Within PBEsol, orthorhombic IrMo (space group No. 65) (remark: without LO-TO splitting) is found to have a highest Γ-point phonon frequency of 220 cm-1.
tetragonal MoO6Y2 (space group No. 121) was studied in PET-OMat-S (machine-learned potential) (remark: without LO-TO splitting), where its highest Γ-point phonon frequency equals 880 cm-1.
orthorhombic AsGa6Sb5 (space group No. 25) was studied in PBEsol (remark: without LO-TO splitting), where its highest Γ-point phonon frequency equals 242 cm-1.
tetragonal AuHf (space group No. 129) was studied in r²SCAN (remark: without LO-TO splitting), where its highest Γ-point phonon frequency equals 162 cm-1.
tetragonal CuRhSi2Zr (space group No. 119) was studied in PBEsol (remark: without LO-TO splitting), where its highest Γ-point phonon frequency equals 518 cm-1.
rhombohedral InN4Sc2Y (space group No. 160) was studied in PBEsol (remark: without LO-TO splitting), where its highest Γ-point phonon frequency equals 607 cm-1.
Within r2SCAN+D3(BJ), monoclinic Hf3Se4Te2 (space group No. 12) (remark: without LO-TO splitting) is found to have a highest Γ-point phonon frequency of 212 cm-1.
Mo3Te5Se (space group R3) was studied in r2SCAN+rVV10 (remark: without LO-TO splitting), where its highest Γ-point phonon frequency equals 306 cm-1.